Relaxed structures from a DFT study of cyclo[C(CH3)(SiI)CHCHCHCH] adsorbed on Si-terminated HfSi(210) (axes b < c < a)

They can include metastable forms and reference structures, such as a clean host or a free molecule. Learned potentials proposed many of the starting structures, and made any amorphous part.

A slab (C6H7Hf24ISi25), relaxed in rev-vdW-DF2 with the first 20 atoms held:
63
Lattice="11.48 0 0 -4.7718 9.3161 0 0 0 25" pbc="T T F"
Si 0.788 1.233 6
Si 4.815 4.577 6
Si -1.598 5.891 6
Si 2.429 9.235 6
Hf 9.566 1.217 6.156
Hf 3.223 2.393 6.156
Hf 7.18 5.875 6.156
Hf 0.837 7.051 6.156
Hf 6.514 2.595 6.669
Hf 0.172 3.771 6.669
Hf 4.129 7.253 6.669
Hf -2.214 8.428 6.669
Si 4.923 0.411 6.825
Si 8.95 3.754 6.825
Si 2.537 5.069 6.825
Si 6.564 8.412 6.825
Si 2.329 3.303 8.543
Si 7.395 4.618 8.543
Si -0.057 7.961 8.543
Si 5.009 9.276 8.543
Hf 0.741 1.105 8.759
Hf 4.689 4.617 8.75
Hf -1.647 5.768 8.767
Hf 2.305 9.27 8.751
Hf 4.026 1.341 9.234
Hf 9.182 2.494 9.243
Hf 1.641 5.995 9.237
Hf 6.792 7.152 9.242
Si 6.454 2.525 9.344
Si 0.079 3.757 9.346
Si 4.064 7.173 9.397
Si -2.309 8.431 9.391
Hf 2.25 3.349 11.175
Hf 7.408 4.498 11.177
Hf -0.123 8.01 11.182
Hf 4.968 9.198 11.217
Si -0.139 2.084 11.305
Si 4.962 3.332 11.306
Si -2.465 6.732 11.342
Si 2.561 7.973 11.336
Hf 6.754 1.25 11.617
Hf -0.785 4.729 11.63
Hf 1.593 0.093 11.792
Hf 4.358 5.901 11.765
Si 6.738 7.063 11.938
Si 4.033 1.22 12.039
Si 1.583 5.862 12.047
Si 9.053 2.549 12.058
Si 5.752 8.438 13.567
H 4.264 4.149 14.097
C 4.822 5.045 14.378
H 3.246 6.603 14.382
C 4.299 6.328 14.466
I 1.351 0.343 14.699
H 6.845 4.197 14.894
C 6.175 5.056 14.888
C 5.326 7.224 15.086
C 6.469 6.315 15.33
H 7.416 6.647 15.754
H 3.996 8.73 15.948
C 4.83 8.081 16.257
H 5.636 8.719 16.644
H 4.479 7.43 17.073

A slab (C6H7Hf24ISi25), relaxed in rev-vdW-DF2 with the first 20 atoms held:
63
Lattice="11.48 0 0 -4.7718 9.3161 0 0 0 25" pbc="T T F"
Si 0.788 1.233 6
Si 4.815 4.577 6
Si -1.598 5.891 6
Si 2.429 9.235 6
Hf 9.566 1.217 6.156
Hf 3.223 2.393 6.156
Hf 7.18 5.875 6.156
Hf 0.837 7.051 6.156
Hf 6.514 2.595 6.669
Hf 0.172 3.771 6.669
Hf 4.129 7.253 6.669
Hf -2.214 8.428 6.669
Si 4.923 0.411 6.825
Si 8.95 3.754 6.825
Si 2.537 5.069 6.825
Si 6.564 8.412 6.825
Si 2.329 3.303 8.543
Si 7.395 4.618 8.543
Si -0.057 7.961 8.543
Si 5.009 9.276 8.543
Hf 4.691 4.612 8.744
Hf 2.306 9.267 8.747
Hf 0.735 1.104 8.77
Hf -1.64 5.764 8.755
Hf 4.027 1.348 9.229
Hf 9.186 2.489 9.244
Hf 1.645 5.996 9.229
Si 6.46 2.521 9.342
Si 0.081 3.755 9.346
Hf 6.797 7.148 9.259
Si 4.076 7.162 9.418
Si -2.309 8.431 9.38
Hf 2.252 3.355 11.181
Hf 7.439 4.484 11.174
Hf -0.118 8.017 11.172
Hf 4.978 9.196 11.205
Si -0.123 2.089 11.332
Si 4.974 3.35 11.304
Si -2.442 6.724 11.313
Si 2.564 7.979 11.323
Hf 6.76 1.252 11.618
Hf -0.78 4.723 11.627
Hf 1.615 0.07 11.759
Hf 4.353 5.907 11.888
Si 4.033 1.242 12.013
Si 1.559 5.884 12.022
Si 6.793 7.02 11.99
Si 9.065 2.542 12.064
Si 5.965 8.619 13.457
H -1.245 8.87 14.239
H 1.456 1.24 14.417
C 1.415 0.152 14.52
C -2.264 8.6 14.511
I 4.19 5.515 14.673
C -2.669 7.331 15.045
H -2.031 6.45 15.11
C 6.961 8.748 15.134
C 7.499 7.409 15.433
H 10.502 1.109 15.793
H 6.899 6.608 15.863
C 10.898 0.161 16.186
H 5.277 8.857 16.504
H 0.04 0.384 17.067

A slab (C6H7Hf24ISi25), relaxed in rev-vdW-DF2 with the first 20 atoms held:
63
Lattice="11.48 0 0 -4.7718 9.3161 0 0 0 25" pbc="T T F"
Si 0.788 1.233 6
Si 4.815 4.577 6
Si -1.598 5.891 6
Si 2.429 9.235 6
Hf 9.566 1.217 6.156
Hf 3.223 2.393 6.156
Hf 7.18 5.875 6.156
Hf 0.837 7.051 6.156
Hf 6.514 2.595 6.669
Hf 0.172 3.771 6.669
Hf 4.129 7.253 6.669
Hf -2.214 8.428 6.669
Si 4.923 0.411 6.825
Si 8.95 3.754 6.825
Si 2.537 5.069 6.825
Si 6.564 8.412 6.825
Si 2.329 3.303 8.543
Si 7.395 4.618 8.543
Si -0.057 7.961 8.543
Si 5.009 9.276 8.543
Hf 0.742 1.112 8.749
Hf 2.306 9.285 8.733
Hf 4.692 4.614 8.755
Hf -1.65 5.777 8.754
Hf 4.026 1.346 9.234
Hf 9.169 2.489 9.211
Hf 1.646 5.995 9.233
Si 0.067 3.771 9.332
Hf 6.806 7.161 9.273
Si 6.453 2.52 9.396
Si 4.074 7.188 9.376
Si -2.307 8.438 9.389
Si -0.15 2.14 11.227
Hf 2.25 3.37 11.176
Hf 7.375 4.524 11.178
Hf -0.144 7.993 11.192
Si 2.534 7.97 11.196
Hf 5.004 9.223 11.202
Si -2.497 6.717 11.271
Si 4.966 3.307 11.376
Hf -0.783 4.758 11.608
Hf 4.331 5.904 11.679
Hf 1.493 0.062 11.807
Hf 6.759 1.205 11.781
Si 3.965 1.208 12.017
Si 9.054 2.598 11.987
Si 1.593 5.88 12.071
Si 6.692 7.076 12.072
Si 4.498 7.681 13.566
C -0.271 0.592 14.031
C 7.316 7.756 14.011
H 10.528 1.439 14.114
C 1.125 0.706 14.196
C -3.066 8.728 14.163
H 1.673 1.64 14.322
H 7.502 6.763 14.437
H -2.045 8.476 14.443
I 7.294 0.073 14.523
C 6.036 8.502 14.458
C 5.881 8.444 15.993
H 5.678 7.412 16.322
H 5.046 9.079 16.325
H 6.8 8.799 16.487

A slab (C6H7Hf24ISi25), relaxed in rev-vdW-DF2 with the first 20 atoms held:
63
Lattice="11.48 0 0 -4.7718 9.3161 0 0 0 25" pbc="T T F"
Si 0.788 1.233 6
Si 4.815 4.577 6
Si -1.598 5.891 6
Si 2.429 9.235 6
Hf 9.566 1.217 6.156
Hf 3.223 2.393 6.156
Hf 7.18 5.875 6.156
Hf 0.837 7.051 6.156
Hf 6.514 2.595 6.669
Hf 0.172 3.771 6.669
Hf 4.129 7.253 6.669
Hf -2.214 8.428 6.669
Si 4.923 0.411 6.825
Si 8.95 3.754 6.825
Si 2.537 5.069 6.825
Si 6.564 8.412 6.825
Si 2.329 3.303 8.543
Si 7.395 4.618 8.543
Si -0.057 7.961 8.543
Si 5.009 9.276 8.543
Hf 4.691 4.611 8.746
Hf 2.309 9.265 8.746
Hf 0.74 1.104 8.77
Hf -1.642 5.768 8.758
Hf 4.023 1.341 9.23
Hf 9.182 2.491 9.238
Hf 1.647 5.997 9.226
Si 6.457 2.518 9.341
Si 0.078 3.76 9.342
Hf 6.798 7.146 9.266
Si 4.078 7.16 9.421
Si -2.306 8.43 9.386
Hf 2.249 3.355 11.179
Hf 7.439 4.487 11.17
Hf -0.106 8.016 11.17
Hf 4.987 9.204 11.212
Si -0.139 2.114 11.303
Si 4.974 3.34 11.307
Si -2.438 6.741 11.312
Si 2.574 7.978 11.325
Hf 6.764 1.249 11.617
Hf -0.779 4.732 11.627
Hf 1.581 0.101 11.767
Hf 4.359 5.901 11.896
Si 4.042 1.214 12.004
Si 1.563 5.885 12.017
Si 6.806 7.008 12.006
Si 9.061 2.547 12.06
Si 5.96 8.605 13.462
H -2.395 8.693 14.221
H 2.371 2.063 14.262
C 1.522 0.025 14.449
C 1.548 1.415 14.557
I 4.174 5.351 14.656
C -4.483 8.834 15.123
C 0.353 1.851 15.226
H 0.082 2.892 15.394
H 7.511 6.749 15.461
C -0.369 0.75 15.608
C 7.103 7.606 16.015
H 10.159 0.75 16.14
H 6.12 7.312 16.404
H -3.712 7.827 16.866
